Simulation summary

orthorhombic GeMnO$_{2}$ [#36], -1% biaxial strain in the (010) plane; r²SCAN+rVV10; maximum first-shell Ge–neighbour separation r$_{max}$ 1.901 Å; out-of-plane strain normal to (010) 0.803 %
Ge3SeTe2 [Pmmn], +1% biaxial strain in the (100) plane; HSE06 hybrid DFT; maximum first-shell Ge–neighbour separation r$_{max}$ 3.266 Å; out-of-plane strain normal to (100) -0.320 %
orthorhombic Pt$_{5}$NiGe$_{3}$ (platinum nickel germanide) [#38]; r2SCAN meta-GGA; maximum first-shell Ge–neighbour separation r$_{max}$ 2.991 Å
orthorhombic NiGe$_{2}$ (nickel germanide) [#64], -1% biaxial strain in the (010) plane; r2SCAN meta-GGA; maximum first-shell Ge–neighbour separation r$_{max}$ 3.079 Å; out-of-plane strain normal to (010) 0.740 %
ε1-Cu3Ge [Pmmn], +2.4% uniaxial strain along [010]; r2SCAN meta-GGA; maximum first-shell Ge–neighbour separation r$_{max}$ 2.683 Å; average lateral strain -0.820 %
Ni4V2Ge5 [Ibam], +2% uniaxial strain along [100]; r2SCAN meta-GGA; maximum first-shell Ge–neighbour separation r$_{max}$ 2.646 Å; average lateral strain -0.569 %
InGeS3 [C2/m], at 1.5 GPa; r²SCAN+D3(BJ); maximum first-shell Ge–neighbour separation r$_{max}$ 2.257 Å; (V − V$_{0}$)/V$_{0}$ -3.949 %
monoclinic GeSiTi$_{2}$ [#12], -0.5% biaxial strain in the (100) plane; r2SCAN meta-GGA; maximum first-shell Ge–neighbour separation r$_{max}$ 3.128 Å